Compound & Space group & Theory & Formation enthalpy [eV atom⁻¹] \\
\hline
rhombohedral Cs$_{2}$H$_{9}$RbZn$_{3}$ & R-3m & vdW-DF2 & -0.1 \\